DFT results

When Pb3Po2I2 (space group C2/m) is calculated with r²SCAN+rVV10, the electron DOS effective mass is 0.42 m_e, the CB effective density of states at 300 K is 6.8e+18 cm^-3, the CB1–CB2 separation is 0.47 eV, the hole effective mass mp* is 0.19 m_e, the hole density-of-states effective mass is 0.38 m_e and the effective valence band density of states (300 K) is 5.8e+18 cm^-3. In experiments on AgGaSe2 (I-42d), the band gap is 1.8 eV (chalcopyrite, 298 K, direct). We ran HSE on chalcopyrite silver gallium diselenide (space group I-42d) and found that its calculated VBM–CBM gap is 1.40 eV. When MnSb2S4 (space group C2/m) is calculated with r²SCAN+rVV10, the magnetic moment per atom is 0.00 μ_B/atom. We ran r²SCAN+rVV10 on LaTiTe3 (lanthanum titanium telluride) (space group C2/m) and found that its absolute value of the spin moment μS at the Ti site (SOC included) is 0.87 μ_B and its net spin moment with SOC is 1.01 μB per formula unit. When EuUO3 (europium uranium oxide) (space group Pnma) is calculated with r²SCAN+U, the Eu magnetic moment is 6.65 μ_B and the U magnetic moment is 1.73 μ_B. When intermetallic Sr2Au4AlSn3 (space group P-4m2) is calculated with r²SCAN, the (ρλ)_max (worst transport axis) is 18.5 ×10⁻¹⁶ Ω m². When sodium hexachloropalladate (space group P21/c) is calculated with r²SCAN, the hole effective mass at 5° from the normal to the ab plane is 4.6 m_e, the hole effective mass along [010] is 9.4 m_e and the hole effective mass at 5 degrees from the crystallographic a direction is 18 m_e. When RbCO2N5 (space group Cc) is calculated with r²SCAN, the electron occupation of the 2p subshell per nitrogen atom is 3.0 and the occupied N 2p band centre relative to the VBM is -3.26 eV. We ran r²SCAN+U+rVV10 on Co2InBr8 (cobalt indium bromide) (space group C2/m) and found that its maximum local spin magnetic moment μ_spin within a sphere is 2.60 μ_B. When ScTi4Te8 (space group R-3m) is calculated with r²SCAN+rVV10, the mean Bader effective charge QB of Sc is 1.64 e, the mean Bader effective charge QB of Ti is 1.45 e and the mean Bader effective charge QB of Te is -0.93 e. We ran r²SCAN on SrLaY2Ru (space group P4/mmm) and found that its bulk elastic modulus is 43 GPa. We ran r²SCAN on Hg3S2F2 (space group I213) and found that its electron occupation of the 5d subshell per mercury atom is 9.9, its occupied Hg 5d band centre relative to the VBM is -5.13 eV, its electron occupation of the 3p subshell per sulfur atom is 4.7, its occupied S 3p band centre relative to the VBM is -2.03 eV, its electron occupation of the 2p subshell per fluorine atom is 5.8 and its occupied F 2p band centre relative to the VBM is -1.55 eV. We ran r²SCAN+rVV10 on CsTiSbO4 (space group P21/m) and found that its formation energy relative to the convex hull is 56 meV atom⁻¹, its cohesive energy per atom is 5.21 eV/atom, its density is 4.48 g/cm^3 and its formation enthalpy with spin-orbit coupling is -2.367 eV/atom. We ran r²SCAN on intermetallic Ta2Nb5Al (space group I4/mmm) and found that its second-order elastic constant C11 is 251 GPa, its second-order elastic constant C12 is 134 GPa, its second-order elastic constant C13 is 141 GPa, its second-order elastic constant C33 is 222 GPa, its second-order elastic constant C44 is 45.2 GPa and its second-order elastic constant C66 is 36.4 GPa. We ran r²SCAN on intermetallic La5YAu6 (space group Immm) and found that its Y–Au nearest-neighbor distance is 3.07 Å and its La–Au nearest-neighbor distance is 3.18 Å. We ran r²SCAN on ZnMo2O7 (zinc molybdenum oxide) (space group P21) and found that its electron DOS effective mass is 10 m_e, its CB effective density of states at 300 K is 8.1e+20 cm^-3, its CB1–CB2 separation is 0.00 eV, its hole effective mass mp* is 4.6 m_e, its hole density-of-states effective mass is 5.7 m_e and its effective valence band density of states (300 K) is 3.4e+20 cm^-3.